Simulation summary

[r2SCAN-D4//PBE0-D3(BJ)] the gas-phase reaction GaMe2(NiPr2) → GaMe2 + NiPr2 (remark: not checked against measurements): ΔH_diss(298 K) of the bond = 300.5 kJ/mol
[CCSD(T)//PBE0-D3(BJ)] gas-phase reaction ZnMe(tBu) → ZnMe + tBu (remark: the same calculation in ωB97M-V missed its lab check): ΔH_diss(298 K) of the bond = 271.4 kJ/mol
[PBE0-D3(BJ)] gas-phase reaction Ti(MeCp)Cl3 → Ti(MeCp)Cl2 + Cl: ΔH_diss(298 K) of the bond = 348.6 kJ/mol, ΔS(298 K, 1 bar) for the reaction = 150 J/(mol K)
[ωB97M(2)//PBE0-D3(BJ)] the gas-phase reaction Ba(iPr-amd)2 → Ba(iPr-amd) + iPr-amd, iPr-amd: N,N'-diisopropylacetamidinato (remark: not checked against measurements): ΔH_diss(298 K) of the bond = 388.3 kJ/mol
[ωB97M-V//PBE0-D3(BJ)] the gas-phase reaction Mo(MeCp)(CO)2(NO) → Mo(MeCp)(CO)2 + NO (remark: not checked against measurements; unsure, as CCSD(T) disagrees; a ground state's spin is unsure): ΔH_diss(298 K) of the bond = 303.2 kJ/mol, Gibbs free energy of reaction at 298 K and 1 bar = 252 kJ/mol, Gibbs free energy of reaction at 500 K and 1 bar = 215 kJ/mol, Gibbs free energy of reaction at 700 K and 1 bar = 178 kJ/mol
[ωB97M-V//PBE0-D3(BJ)] gas-phase reaction Ge(CF3)Cl3 → GeCl3 + CF3: ΔH_diss(298 K) of the bond = 284.7 kJ/mol, Gibbs free energy of reaction at 298 K and 1 bar = 229 kJ/mol, Gibbs free energy of reaction at 500 K and 1 bar = 189 kJ/mol, Gibbs free energy of reaction at 700 K and 1 bar = 150 kJ/mol
[ωB97M(2)//PBE0-D3(BJ)] gas-phase reaction Ti(C5Me5)(NH2)3 → Ti(C5Me5)(NH2)2 + NH2 (remark: not checked against measurements): ΔH_diss(298 K) of the bond = 334.3 kJ/mol
[ωB97M-V//PBE0-D3(BJ)] gas-phase reaction SiH3(NEtMe) → SiH3 + NEtMe (remark: not checked against measurements): ΔH_diss(298 K) of the bond = 374.5 kJ/mol, Gibbs free energy of reaction at 298 K and 1 bar = 324 kJ/mol, Gibbs free energy of reaction at 500 K and 1 bar = 289 kJ/mol, Gibbs free energy of reaction at 700 K and 1 bar = 255 kJ/mol
[PBE0-D3(BJ)] gas-phase reaction AlF3(SMe2) → AlF3 + Me2S (remark: this method missed its lab check): ΔH_diss(298 K) of the bond = 129.6 kJ/mol, ΔS(298 K, 1 bar) for the reaction = 146 J/(mol K)
[r2SCAN-D4//PBE0-D3(BJ)] gas-phase reaction In(dmae)3 → In(dmae)2 + dmae, dmae: 2-dimethylaminoethoxo (remark: not checked against measurements): ΔH_diss(298 K) of the bond = 296.3 kJ/mol
[CCSD(T)//PBE0-D3(BJ)] gas-phase reaction AlMe2(OtBu) → AlMe(OtBu) + Me (remark: not checked against measurements): ΔH_diss(298 K) of the bond = 344.7 kJ/mol
[ωB97M(2)//PBE0-D3(BJ)] gas-phase reaction Hf(iPr)(NMe2)3 → Hf(NMe2)3 + iPr (remark: not checked against measurements): ΔH_diss(298 K) of the bond = 298.9 kJ/mol
[r2SCAN-D4//PBE0-D3(BJ)] gas-phase reaction NbEtF4 → NbF4 + Et (remark: not checked against measurements): ΔH_diss(298 K) of the bond = 215.0 kJ/mol
[ωB97M(2)//PBE0-D3(BJ)] gas-phase reaction Sn(NHMe)4 → Sn(NHMe)3 + NHMe (remark: not checked against measurements): ΔH_diss(298 K) of the bond = 275.9 kJ/mol
[ωB97M(2)//PBE0-D3(BJ)] gas-phase reaction BiH2Cl → BiH2 + Cl (remark: not checked against measurements): ΔH_diss(298 K) of the bond = 294.6 kJ/mol
[CCSD(T)//PBE0-D3(BJ)] gas-phase reaction TaF5(thf) → TaF5 + THF, thf: tetrahydrofuran (remark: not checked against measurements): ΔH_diss(298 K) of the bond = 130.0 kJ/mol
[r2SCAN-D4//PBE0-D3(BJ)] gas-phase reaction GeCl3(OEt) → GeCl2(OEt) + Cl: ΔH_diss(298 K) of the bond = 368.2 kJ/mol
[PBE0-D3(BJ)] the gas-phase reaction YCp3(SMe2) → YCp3 + Me2S (remark: not checked against measurements): ΔH_diss(298 K) of the bond = 64.1 kJ/mol, ΔS(298 K, 1 bar) for the reaction = 160 J/(mol K)
[ωB97M-V//PBE0-D3(BJ)] gas-phase reaction Ir(MeCp)(C4H6) → Ir(C4H6) + MeCp, C4H6: butadiene (remark: not checked against measurements): ΔH_diss(298 K) of the bond = 527.3 kJ/mol, Gibbs free energy of reaction at 298 K and 1 bar = 461 kJ/mol, Gibbs free energy of reaction at 500 K and 1 bar = 416 kJ/mol, Gibbs free energy of reaction at 700 K and 1 bar = 372 kJ/mol
[r2SCAN-D4//PBE0-D3(BJ)] gas-phase reaction YCl2(OEt) → YCl2 + OEt (remark: not checked against measurements): ΔH_diss(298 K) of the bond = 468.5 kJ/mol
[CCSD(T)//PBE0-D3(BJ)] the gas-phase reaction ScPhCl2 → ScCl2 + Ph (remark: not checked against measurements): ΔH_diss(298 K) of the bond = 347.2 kJ/mol
[r2SCAN-D4//PBE0-D3(BJ)] gas-phase reaction RhCp(CO)(OH2) → RhCp(CO) + H2O (remark: not checked against measurements; the program warned about an electronic state; a ground state's spin is unsure): ΔH_diss(298 K) of the bond = 77.4 kJ/mol
[PBE0-D3(BJ)] gas-phase reaction ZnMe(CF3) → ZnMe + CF3 (remark: the same calculation in ωB97M-V missed its lab check): ΔH_diss(298 K) of the bond = 291.6 kJ/mol, ΔS(298 K, 1 bar) for the reaction = 157 J/(mol K)
[PBE0-D3(BJ)] the gas-phase reaction Hf(iBu)(OMe)3 → Hf(OMe)3 + iBu (remark: not checked against measurements): ΔH_diss(298 K) of the bond = 292.8 kJ/mol, ΔS(298 K, 1 bar) for the reaction = 226 J/(mol K)